{"formula": "Ti2Ga0.5Sn0.5C", "sg": "#194", "case": "random alloy", "xc": "DFT (r2SCAN)", "volume per atom [Å³ per atom]": 14.2}
{"formula": "Cs2Te3", "sg": "#36", "case": "iodine substitutional on tellurium (I_Te), crystallographic site 8b, atomic coordinates (0.25, 0.33, 0.85)", "xc": "r²SCAN+rVV10 with HSE06 band edges", "remark": "further charges may be stable", "(0/+) charge transition level above the VBM [eV]": 0.68, "(0/+) charge transition level below the CBM [eV]": 0.48}
{"formula": "Zr3C", "sg": "R-3m", "case": "(01-12) surface, ending in Zr over ZrC", "xc": "DFT (r2SCAN)", "surface energy γ [J/m^2]": 1.94}
{"formula": "dicalcium hexaborate", "sg": "#14", "case": "boron vacancy defect (Vac_B), 4e site (0.2, 0.24, 0.31)", "xc": "r²SCAN with HSE06 band edges", "remark": "further charges may be stable", "spectral width of the emission at T = 300 K (e⁻ capture, initial q = -2) [eV]": 1.01}
{"formula": "molybdenum iron boride", "sg": "#127", "case": "(201) slab, B termination above Mo", "xc": "DFT (r2SCAN)", "surface energy γ [J/m^2]": 2.97}
{"formula": "indium(III) telluride", "sg": "#109", "case": "magnesium substitutional on indium (Mg_In)", "xc": "r²SCAN+rVV10 with HSE06 band edges", "remark": "further charges may be stable", "zero-phonon line for electron capture in charge state 0 [eV]": 1.60, "lattice reorganization energy λ (e⁻ capture, initial q = 0) [eV]": 0.18, "avg. phonon energy (e⁻ capture at q = 0) [meV]": 23, "lower limit of the Huang-Rhys parameter for electron capture at q = 0": 7.6, "classical ΔEb for nonradiative electron capture at charge 0 [eV]": 2.85, "PL peak position for radiative electron capture by the 0 charge state [eV]": 1.43}
{"formula": "TmP5", "sg": "P21/m", "case": "(10-1) surface, ending in P over TmP2", "xc": "DFT (r2SCAN)", "surface energy γ [J/m^2]": 0.79}
{"formula": "Pb2KBr5", "sg": "#140", "case": "(001) slab, half a layer of K termination above 2 Br, from the bulk band edges", "xc": "r²SCAN+rVV10", "electron affinity [eV]": 2.47}
{"formula": "bixbyite indium oxide", "case": "bromine substitutional on oxygen (Br_O)", "xc": "DD-RSH-CAM", "remark": "further charges may be stable", "(0/+) charge transition level above the VBM [eV]": 3.67, "(0/+) charge transition level below the CBM [eV]": 0.03}
{"formula": "magnesium orthosilicate", "sg": "#164", "case": "silicon antisite on the magnesium site (Si_Mg), Wyckoff position 3f (0.5, 0, 0.5)", "xc": "r²SCAN with HSE06 band edges", "number of unpaired electrons per defect of charge +2": 0.00, "number of unpaired electrons per defect of charge +1": 1, "number of unpaired electrons per defect of charge 0": 0.00}
{"formula": "quartz (silica)", "sg": "#154", "case": "copper–sulfur complex (Cu_i–S_O)", "xc": "PBE0", "remark": "S_O–Cu_i(+2) is lower with its parts further apart", "binding energy (energy cost of separating the pair) for (S_O–Cu_i)•• formed from S_O• + Cu_i• [eV]": 0.27}
{"formula": "Zn2TeSe", "sg": "#156", "case": "hydrogen interstitial defect (H_i)", "xc": "DD-RSH-CAM", "(−/+) charge transition level above the VBM [eV]": 1.12, "(−/+) charge transition level below the CBM [eV]": 0.84}
{"formula": "RuNiHf2Sb2", "sg": "#122", "case": "(001) slab, NiRu termination above Hf2Sb2 and, on the other side, Hf2Sb2 termination above NiRu", "xc": "DFT (r2SCAN)", "average surface energy [J/m^2]": 1.98, "mean direction-averaged surface stress (tensile positive) [N/m]": 1.4}
{"formula": "TixMg1−xB2 (x = 0.25)", "sg": "#191", "case": "random alloy", "xc": "DFT (r2SCAN)", "heat of mixing [meV/atom]": 38.5, "ΔH_mix/[x(1 − x)] [eV per shared site]": 0.616, "density [g/cc]": 3.10, "departure of the cell volume from Vegard's law (positive if larger) [%]": -0.4}
{"formula": "Hf2InC MAX phase", "sg": "P63/mmc", "case": "dilute Sc solute", "xc": "DFT (r2SCAN)", "remark": "it replaces Hf; with a chemical potential of -0.94 eV for the replaced atom", "dissolution energy from the elemental solute [eV]": -0.73}
{"formula": "BaP3", "sg": "#12", "case": "selenium substitutional on phosphorus (Se_P), Wyckoff position 8j (0.08, 0.27, 0.71), chemical potential limit giving the lowest defect formation energy", "xc": "r²SCAN+rVV10 with HSE06 band edges", "defect formation enthalpy with the Fermi energy at midgap [eV]": 1.45}